methyl-functionalized amorphous SiO2 (model of SiOCH) with 2.8 Si-CH3/nm² and 1.4 OH/nm², reaction O-H* + HfCpCl3 → O-HfCl3* + CpH (HfCpCl3 = trichloro(cyclopentadienyl)hafnium), 1.45 nm² cell, gas at 10 Pa
functional: transition-state theory on optB88-vdW//r²SCAN+rVV10
remark: r2SCAN+rVV10 missed its lab check on sticking probabilities; one patch of a glass that a learned potential made; the slab may have a lower form; with estimated vibrations
log10 of the net turnover frequency in s⁻¹ at 150 °C, neglecting competing reactions: -3.6
log10 of the net turnover frequency in s⁻¹ at 250 °C, neglecting competing reactions: -3.3
log10 of the net turnover frequency in s⁻¹ at 350 °C, neglecting competing reactions: -3.1
log10 of the net turnover frequency in s⁻¹ at 450 °C, neglecting competing reactions: -2.9